Simulation summary

crystal, system, functional, remark, result
TiSi/ZnO(10-10) Schottky contact, -, r2SCAN, -, interface energy 0.46 J/m²
InP/In0.5625Al0.4375As0.25P0.75 heterojunction on a (110) InP substrate, -, HSE06 + spin-orbit coupling, -, electron barrier from the first layer into the second 0.320 eV; hole barrier from the first layer into the second -0.004 eV; calculated first layer's gap 1.384 eV; calculated second layer's gap 1.700 eV
LaOs2/ZnO(000-1) Schottky contact, -, r2SCAN, -, interface energy -3.33 J/m²
Pm-3m TmAu(110) on Ia-3 Gd2O3(110), -, r²SCAN+rVV10 with HSE06 band edges, this method failed a lab check: a barrier's change between two metals on one substrate; 4f levels left out, electron barrier 0.81 eV; hole barrier 4.58 eV
NiSi2(110)/Si(110) interface with N substituted for Si, 1.59·10¹⁴ at./cm², r2SCAN, another sort of site lies lower; a lone dopant may differ; an idealized interface; this method failed its lab check, "energy relative to the main interface site (in place of Si, in the interior of Si) 1.17 eV; energy relative to the main interface site (as an interstitial, in the interior of Si) 1.27 eV; energy relative to the main interface site (in place of Si, in the fifth atomic layer of Si) 1.14 eV; energy relative to the main interface site (in place of Si, in the third atomic layer of Si) 1.01 eV; energy relative to the main interface site (in place of Si, in the second atomic layer of Si) 0.25 eV; energy relative to the main interface site (in place of Si, in the first atomic layer of Si) 0.00 eV"
TiAlN2(001) [rock salt (100)]/NbSi2(0001), -, r²SCAN+rVV10, -, work of separation 3.33 J/m²; shortest distance across 2.39 Å; contact potential -2.52 eV
YIr on InP(001), -, r2SCAN, -, interface energy -0.43 J/m²
F-43m CdS(111)A on Fm-3m Be2C(111), -, r²SCAN+rVV10, -, work of separation 0.60 J/m²; shortest distance across 2.54 Å; interface dipole 0.31 eV
interface between TiAl(101) and MoB2(10−14), -, r²SCAN+rVV10, -, spacing 1.83 Å
InAs/GaSb(001) heterojunction, -, r2SCAN, -, valence band offset (InAs less GaSb) -0.40 eV; conduction band offset (InAs less GaSb) -0.77 eV
PdCoO2(01-15)/hexagonal CdSe(10-10) interface, -, r²SCAN+rVV10 with HSE06 band edges, this method failed a lab check: a barrier's change between two metals on one substrate, electron barrier -0.15 eV; hole barrier 1.61 eV
In0.25Al0.75N/In0.375Ga0.625N on ZnO(0001), -, HSE06 + spin-orbit coupling, this method failed a lab check: barrier for holes, hole barrier from the first layer into the second -0.638 eV